cubic ordered Ga0.75Al0.25Sb (P-43m, cubic) / HSE06, on the structure from r2SCAN+rVV10, of the electrons alone, at long wavelengths / Δn (HSE06): 0.000 / refractive index n (HSE06): 3.557
rhombohedral ScSbTe3 (R3m, rhombohedral) / HSE06, on the structure from r2SCAN+rVV10, of the electrons alone, at long wavelengths / Δn (HSE06): 0.706 / refractive index n (HSE06): 4.044
orthorhombic HfSnO4 (Cmmm, orthorhombic) / HSE06, on the structure from r2SCAN, of the electrons alone, at long wavelengths / Δn (HSE06): 0.120 / refractive index n (HSE06): 1.990
Bi2Se2S (Pnma) / HSE06, on the structure from r2SCAN+rVV10, of the electrons alone, at long wavelengths / Δn (HSE06): 0.524 / refractive index n (HSE06): 3.678
triclinic ordered Hf0.75Ti0.25O2 (P-1, triclinic) / HSE06, on the structure from r2SCAN, of the electrons alone, at long wavelengths / Δn (HSE06): 0.090 / refractive index n (HSE06): 2.159
triclinic Cs3B3Se10 (P-1, triclinic) / HSE06, on the structure from r2SCAN+rVV10, of the electrons alone, at long wavelengths / Δn (HSE06): 0.458 / refractive index n (HSE06): 2.133
rhombohedral BiCuP2Se6 (R-3, rhombohedral) / HSE06, on the structure from r2SCAN+rVV10, of the electrons alone, at long wavelengths / Δn (HSE06): 0.711 / refractive index n (HSE06): 2.925
orthorhombic SnSe (Pnma, orthorhombic) / HSE06, on the structure from r2SCAN+rVV10, of the electrons alone, at long wavelengths / Δn (HSE06): 0.245 / refractive index n (HSE06): 3.801 [observed: refractive index = 3.9 (orthorhombic distorted rock salt, 300 K)]